Simulation summary

When SnPd$_{2}$Cu (space group P4/mmm) is calculated with HSE06 hybrid DFT, the calculated VBM–CBM gap is 0.00 eV.
When BP (space group P6$_{3}$/mmc) is calculated with HLE17, the reciprocal of the direction-averaged inverse hole effective mass is 0.526 m0.
When NaCdF$_{3}$ (space group Pm-3m) is calculated with PET-MAD-S 1.6+D3(BJ) (machine-learned potential), the bulk modulus B$_{0}$ is 68 GPa.
When BiTl$_{2}$FeO$_{6}$ (space group P1) (up-up-down magnetic order) is calculated with HISS, the net magnetic moment μ is 0.17 μB/atom.
When CdAuP (space group P6$_{3}$/mmc) (at the lattice parameters of CaAuP) is calculated with r2SCAN meta-GGA, the density of states within about 0.2 eV of the Fermi energy is 0.306 states/eV per atom.
When Hf$_{3}$TiCr$_{2}$Si$_{4}$ (space group Amm2) (uniaxially strained by +2% along [100]) is calculated with PET-MAD-S 1.6 (machine-learned potential), the atomic volume is 15.6 Å^3/atom.
We ran HSE06+D3(BJ) on BaMn$_{2}$O$_{8}$ (space group P-3m1) and found that its calculated smallest valence-to-conduction band gap at the same k-point is 2.996 eV and its reciprocal of the direction-averaged inverse hole effective mass is 2.947 m0.
We ran PET-OMAD-S (machine-learned potential) on Hf$_{3}$NiP (space group Cmcm) and found that its bulk modulus B$_{0}$ is 137 GPa.